Formula, Space group, Case, Functional, Remark, E_vac − E_CBM [eV]
ordered AgGaS0.5Se1.5 (100), C2, 16.3 Å thick, r2SCAN+D3(BJ), -, 4.79
Li2Se2Sr (11-20), P-3m1, 8.6 Å thick, PBEsol, -, 2.11
As2F12Mn, -, "neutral F vacancy (site 2 of 6) in a sheet, supercell of 45 atoms", HSE06, doubtful, 8.04
ordered Si0.5Sn0.5 (001), Pnnm, H-terminated 10.6 Å slab, HSE06, -, 3.25
CsHO, Pnma, "(100) surface, 8.8 Å film", PBEsol, -, 0.81
ordered In0.75Ga0.25P0.5Sb0.5 (11-20), R3m, 4.3 Å thick, PBEsol, -, 3.72
β-lead(IV) oxide (001), -, 5.1 Å thick, optPBE-vdW, -, 6.27
Sr3GeO, Pnma, "(100) surface, 10.6 Å film", r²SCAN, -, 1.71
CuS2Y (001), P212121, 18.5 Å thick, HSE06, -, 4.11
Ba4ClSbTe2 (100), I4/mmm, 13.7 Å thick, HSE06, -, 2.26
InMnVF6, P312, "(11-20) surface, 5.5 Å film", PBEsol+U, -, 3.02
At3Sb, R-3, "sheet, 2 ML", optB88-vdW, -, 4.33